Computed values

Compound; Space group; System; Method; Remark; Result; experiment
NbPtSe2Te2; P3m1; -; rev-vdW-DF2; -; DOS within ~0.2 eV of EF 0.769 states/eV per atom; -
Ni9Fe2Mn; Cmmm; +1.6% biaxial strain in (001), no Poisson relaxation; GGA-PBEsol; -; "mean nearest-neighbour (NN) spacing 2.479 Å; minimum distance from Mn to its nearest neighbors 2.510 Å; distance from manganese to the furthest atom in its first coordination sphere 2.536 Å"; -
MoTiGe; P-62m; -; DFT-LDA; doubtful: it includes the strain energy of another functional's geometry; formation energy -0.4 eV per atom; -
NbRuBa2O6; P4/mmm; -; GGA-PBEsol; -; "DOS within ~0.2 eV of EF 0.315 states/eV per atom; spin polarization near EF -18.45 %; maximum site-projected spin moment 0.591 Bohr magnetons"; -
RhPb2; I4/mcm; -; PET-MAD-S 1.6 (machine-learned potential); -; formation energy -0.1 eV per atom; -
Ga2InN3; P3m1; -2% isotropic strain within the (0001) plane; GGA-PBEsol; -; mean atomic volume 12 Å^3/atom; -
SnSi4C5; P3m1; -1% uniaxial deformation along [1-100]; GGA-PBE; -; mean atomic volume 12 Å^3/atom; -
ZnF2 (zinc difluoride); Fm-3m; -; GGA-PBE; -; "lowest optical-branch frequency at the BZ center (negative for an imaginary mode) 171.1 cm-1; direction-averaged optical dielectric constant 2.801"; -
HfTi2N3; I4/mmm; +0.75% biaxial strain in the (001) plane; GGA-PBE; -; "a-axis length 3.114 Å; c 13.08 Å; ρ 8.279 g/cm3; mean nearest-neighbour (NN) spacing 2.107 Å; minimum distance from Hf to its nearest neighbors 2.198 Å; distance from hafnium to the furthest atom in its first coordination sphere 2.202 Å"; -
ScAlO3; Pm-3m; -; GGA-PBE; -; "ρ 4.112 g/cm3; mean nearest-neighbour (NN) spacing 1.974 Å; a-axis length 3.645 Å; average of the 12 shortest interatomic distances from the Sc site 2.578 Å"; ScAlO3 (perovskite, Pnma): density 4.28 g/cm³
SnGeSeTe; -; isolated sheet; HSE06@PBE; doubtful; ionization potential 4.9 eV; -
VHfBa2O6; P4/mmm; -; SevenNet-l3i5 (machine-learned potential); -; elastic stiffness coefficient c44 85.74 GPa; -
NiLaCaO4; Cmcm; -; PBE+U; -; maximum site-projected spin moment 1.370 Bohr magnetons; -
VLuS4; I41/amd; -; PET-OMat-S+D3(BJ) (machine-learned potential); -; "G_VRH 22.75 GPa; polycrystalline Young's modulus (Hill) 61.28 GPa; elastic stiffness coefficient c11 124.9 GPa; elastic stiffness coefficient c12 24.12 GPa; elastic stiffness coefficient c13 44.55 GPa; elastic stiffness coefficient c33 126.8 GPa"; -
MoV2S6; P42/mnm; under 10 GPa pressure; r2SCAN meta-GGA; -; volume change -7.104 %; -
Ta2S5; Cmmm; -; DFT-LDA; -; DOS within ~0.2 eV of EF 0.535 states/eV per atom; -